Simulation summary

Calculations on a surface O atom (bonded to Si, and to Mo of the adsorbate; accepting an H bond from O; 0.7 Å below the adsorbate-free surface's top heavy atom) beside reacted Mo(NtBu)2(NMe2)2 (turned into C12H31MoN4 (with H from the slab, on O)) on a-SiO2 (4.1 OH/nm²) (θ = 0.34 nm⁻²) with r2SCAN ΔSCF on r2SCAN+rVV10 geometries (remark: its lab check passed, but had no case like this; one small patch, and a learned potential made the glass; the surface is metastable, as it has a lower form; other products may be lower) yield an O 1s core-electron binding energy (CEBE) from the adsorbate-free substrate's vacuum level on a scale anchored to one measured line of 536.29 eV, an E_B(O 1s) − E_B(substrate O 1s) of -1.91 eV, an initial-state O 1s chemical shift referenced to the substrate signal of -1.07 eV and a screening component of the substrate-referenced oxygen 1s binding-energy shift of -0.84 eV.